compound, symmetry, system, functional, result
Bi3TeO9B(10-10) slab, P6_3, terminated by 2 O over O, DFT (r2SCAN), tensile surface stress τ averaged over in-plane directions 0.2 N/m
tetragonal double perovskite GaSr2SbO6, -, tungsten-for-antimony substitution, r²SCAN with HSE06 band edges, trap level Et − Ev (0/+) 3.22 eV; trap depth Ec − Et (0/+) 0.01 eV